DFT results

PBEsol predicts that Al₇NP₆ (I4̄m2, #119) has a static k value of 11.6.
PBEsol gives ZnAl₂SeS₃ (Cm, #8) a static k value of 8.6.
PBEsol predicts that YMoN3 (Ama2) (remark: doubtful) has a static k value of 25.7.
r2SCAN gives La4N2S3 (C2/c) a static k value of 21.2.
PBEsol predicts that K₃Ag₃Sb₂ (R3̄m, #166) (remark: doubtful) has a static k value of 14.4.
SG4 gives CsRbNa₂S₂ (P4mm, #99) a static k value of 9.5.
PBEsol gives KInO₂ (P6₃/mmc, #194) a static k value of 10.1.
r2SCAN gives BaPdO₃ (P6₃mc, #186) (-2.4% strain applied along the [112̄0] axis) a static k value of 14.7.
r2SCAN predicts that Sr₂TaNbO₇ (Cm, #8) has a static k value of 10.9.
r2SCAN gives CaHfN₂ (I4̄2d, #122) a static k value of 11.0.
PBEsol gives Mg₃Zn₂S₃Se₂ (R3m, #160) (at 2 GPa) a static k value of 7.8.
r2SCAN predicts that wolframite-type ScTaO₄ (+1% strain applied along the [100] axis) has a static k value of 22.4.
r2SCAN+D3(BJ) predicts that Ba₂InO₃Br (P4/nmm, #129) ((001) biaxial strain, ε = +2%) has a static k value of 25.9.
N12 predicts that SrTiIrIn (F-43m) (remark: doubtful) has a static k value of 60.1.
PBEsol gives chalcopyrite ZnSiAs₂ (at 0.5 GPa) (remark: doubtful) a static k value of 14.4.
PBEsol predicts that PbZn₄Te₂Se₃ (Cm, #8) has a static k value of 12.9.
r2SCAN+D4 gives BeCd₃S₃Se (P3m1, #156) (at 1 GPa) a static k value of 9.7.
r2SCAN predicts that NaLuO₂ (P6₃/mmc, #194) has a static k value of 13.7.
r2SCAN gives Mg4Se3Te (Cm) (+1% uniaxial strain along [010]) a static k value of 7.0.
PBEsol predicts that Hf₂SnGeO₈ (C222, #21) has a static k value of 11.1.
r2SCAN+D3(BJ)-ATM predicts that BaSrTe₂ (R3̄m, #166) has a static k value of 10.8.
PBEsol gives Cd₆Se₂TeS₃ (P1, #1) (remark: doubtful) a static k value of 11.1.
r2SCAN gives LuPO₄ (P4/nbm, #125) a static k value of 11.2.
PBEsol gives Hf₃ZrO₈ (Pm, #6) a static k value of 26.1.
PBEsol gives ScInF₄ (C2/c, #15) a static k value of 20.2.
r2SCAN predicts that KMg₄SbBi₂ (P4/mmm, #123) (remark: doubtful) has a static k value of 16.9.
r2SCAN gives MgLu₂GeO₆ (R3, #146) a static k value of 13.4.
r2SCAN gives Rb2InGaH4 (Amm2) (remark: doubtful) a static k value of 8.6.
PBEsol gives ramsdellite TiO2 (Pnma) (+1.2% biaxial strain in the (100) plane) a static k value of 84.7. When unstrained TiO2 (phase not stated) is measured, the static permittivity is 87 (ceramic, at about 10 MHz, commercial substrate).
PBEsol gives Na₂HgSiS₃Te (Cm, #8) (remark: doubtful) a static k value of 11.4.
PBEsol gives HIrSSe (R3m) a static k value of 10.1.
r2SCAN predicts that Mg4ZnS2Se3 (Imm2) (+0.75% biaxial strain in the (001) plane) has a static k value of 7.1.